We ran ωB97X-D3(BJ) on the transition state of the gas-phase protolysis SnClF3 + HF → SnF4 + HCl (singlet path) and found that its interatomic distance R(Sn-Cl) of the cleaving bond is 2.54 Å, its MBO of the breaking Sn–Cl bond is 0.61, its interatomic distance R(H-F) of the cleaving bond is 1.25 Å, its MBO of the breaking H–F bond is 0.34, its Sn···F separation in the nascent bond is 2.04 Å and its Mayer bond order (MBO) of the Sn–F bond being formed is 0.53.